Formula; Symmetry; System; Theory; Remark; Result
Cs2H2Hg3I8O; P1, No. 1; point defect Ga_Hg (4-fold site), 1 out of 6; r²SCAN; doubtful; computed widest gap near the Fermi level 1.964 eV
InGa3N2As2; P3m1; -; r²SCAN; -; computed band gap 0.00 eV